First-principles data

- Ca3CePd4 (space group P4/mmm): MACE-MPA-0 (machine-learned potential) lowest zone-centre optic mode frequency (negative when imaginary) 40.48 cm⁻¹
- ordered Rb0.5K0.5LiCdTe2 (space group C222): GGA-PBEsol E_form -0.84 eV per atom
- CoI3 (space group C2/m), +1.6% uniaxial strain along [010]: LDA calculated Eg 0.45 eV
- Sc5Sb4Se (space group I4/m), +1.5% uniaxial strain along [100]: LAK electronic DOS in a window of about ±0.2 eV centered on the Fermi energy 0.256 states/eV per atom
- TaCo2 (space group Fd-3m): HSE electronic DOS in a window of about ±0.2 eV centered on the Fermi energy 0.833 states/eV per atom, spin polarization P close to the Fermi level 11.37 %, maximum atom-resolved spin moment 1.516 μ_B
- As5P, 2D slab, +3% biaxial strain in its plane: MACE-MPA-0 (machine-learned potential) lowest zone-centre optic mode frequency (negative when imaginary) 20.52 cm⁻¹
- NaCo4F13 (space group I-4): PBE+U net magnetization 0.00 μB per atom
- TaSn4S6Se4 (space group P3m1): r2SCAN+D3(BJ) electronic DOS in a window of about ±0.4 eV centered on the Fermi energy 0.176 states/eV per atom
- ordered Sr0.5Ba0.5O2 (space group C2/m): MACE-MPA-0 (machine-learned potential) E_form -2.04 eV per atom
- InGa3BAs5 (space group R3m): r²SCAN E_form -0.21 eV per atom
- PbZnSnS3 (space group P3m1): PET-OMAD-S (machine-learned potential) (remark: doubtful: the cell is unstable against strain in DFT) elastic constant C44 31.68 GPa, Hill-averaged Poisson ratio 0.371, polycrystalline longitudinal sound velocity 3.705 km/s, vt (polycrystal) 1.680 km/s, elastic-constant Debye temperature TD 203.3 K
- TiSn2NbSe3S5 (space group Pm): MS-PBEl electronic DOS in a window of about ±0.4 eV centered on the Fermi energy 0.235 states/eV per atom
- RaSb2O6 (space group P-31m), +3% biaxial strain in the (0001) plane: PET-MAD-S 1.6 (machine-learned potential) atomic volume 16.9 Å3/atom
- TaNb2Ni2Al7 (space group Cm), +1.5% uniaxial strain along [010]: r²SCAN electronic DOS in a window of about ±0.4 eV centered on the Fermi energy 0.576 states/eV per atom, elastic strain energy 2.481 meV per atom, uniaxial stress (+ tensile, − compressive) 3.707 GPa
- C22H18B2 (space group P21/c), at 2 GPa: r2SCAN+D4 calculated smallest valence-to-conduction band gap at the same k-point 2.259 eV
- ordered Hf0.5Zr1.5PbAs (space group P3m1): optB86b-vdW E_form -0.64 eV per atom